DFT results

Compound; System; Theory; Remark; Result
amorphous InGaZnO4 (cooled at 3 K/ps); "O atom (of a hydroxyl; neighbours Ga at 2.03 Å (which has 5 O), In at 2.26 Å (6 O), Zn at 2.38 Å (5 O); H at 0.968 Å; 0.97 Å from the defect) at interstitial H (charge +1; as a hydroxyl; nearest metals Ga at 2.5 Å, Zn at 2.7 Å, Zn at 2.7 Å, In at 2.8 Å and Zn at 2.8 Å)"; HSE06 on r2SCAN geometries; "such values missed their lab check; a learned potential made the glass"; "¹⁷O quadrupole coupling C_Q (eQV_zz/h) -7.15 MHz; electric-field-gradient (EFG) asymmetry η 0.19"
amorphous InGaZnO_x (In/Ga/Zn molar ratio 1/3/2); "O atom (bonded to 1 In, 1 Ga and 1 Zn; 2.54 Å from the defect) at an O vacancy (charge 0; the missing O was bonded to 3 Ga; nearest metals Ga at 1.4 Å, Ga at 1.7 Å, Ga at 1.9 Å, Zn at 3.5 Å and Zn at 3.5 Å)"; LAK on r2SCAN geometries; "such values missed their lab check; a learned potential made the glass"; ¹⁷O quadrupole coupling C_Q (eQV_zz/h) 5.05 MHz